DFT results

Formula	Symmetry	Case	Method	Remark	Result
Co₅Pd₃	R3m	-	MEAM (force field)	-	lowest Γ-point phonon frequency excluding acoustic modes (imaginary reported as negative) 49.02 1/cm
zinc-blende GaSb	F4̄3m	Sb-site P, 1 in 16	MACE-MPA-0 (machine-learned potential)	-	substitution energy E_sub -0.3 eV
CrIr₂Zn	P4/mmm	(110) surface plane, 9.6 Å film	DFT-LDA	-	calculated E_gap 0.0 eV
Pb₃CdSeTe₃	Amm2	(010) surface plane, 8.8 Å film	DFT (PBEsol)	-	specific surface energy 0.4 J m-2
ScZrRh₆	P4/mmm	neutral vacancy on the Sc sublattice, 32-atom cell	r²SCAN+SOC	-	mean density of states in a window of roughly ±0.4 eV centred on EF 0.892 states/eV per atom
Pd₅BiSe	P4/mmm	neutral Pd on the Bi site, 28-atom cell	DFT-LDA	doubtful: the average over energy may be far from the value at the Fermi level itself, and can even change the other way	mean density of states in a window of roughly ±0.4 eV centred on EF 0.678 states/eV per atom
AuInTe₂	Pbcn	neutral vacancy on the Au sublattice, 32-atom cell, from the pure elements	r²SCAN+D3(BJ)	doubtful	formation energy 0.6 eV
TaRuCoGa	F4̄3m	neutral Co on the Ga site, 32-atom cell	DFT (PBEsol)	doubtful	mean density of states in a window of roughly ±0.4 eV centred on EF 0.650 states/eV per atom; near-EF spin polarization 34.97 %; M_tot per cell 3.499 μB; maximum spin magnetic moment on a single atom 1.432 μB
CaZnPH	P63mc	(11-20) surface, 7.9 Å film	HISS	-	CBM depth below vacuum 2.3 eV
Co₂AlSi₂	P3̄m1	Co-site Mg, 1 in 12	DFT (PBEsol)	-	mean density of states in a window of roughly ±0.4 eV centred on EF 0.277 states/eV per atom
ScCu₅Ga₇	Cm	-	DFT (r2SCAN)	-	unit cell dimension a 9.820 Å; lattice parameter b 8.675 Å; c 9.849 Å
FePt8	I4/mmm	(100) surface, 8.3 Å film	DFT (PBEsol)	-	specific surface energy 2.5 J m-2
CaYPt₄Sn₂	P6̄m2	(112̄0) surface plane, 6.8 Å film	DFT (PBEsol)	-	specific surface energy 1.2 J m-2
In₃GaAl₄N₈	P3m1	N-site O (site 2 of 8), 1 in 32	mBEEF	doubtful: it includes the strain energy of another functional's geometry	substitution energy E_sub -1.8 eV
Mg15Si	P-6m2	neutral Mg vacancy (site 4 of 5), 48-atom cell	hybrid DFT (HSE06)	-	mean density of states in a window of roughly ±0.4 eV centred on EF 0.345 states/eV per atom
rhombohedral NdOF	R3̄m	(0001) surface plane, 13.0 Å film	DFT (PBEsol)	doubtful: the run may have ended in a false, metastable or unconverged electronic or spin state	maximum spin magnetic moment on a single atom 2.893 μB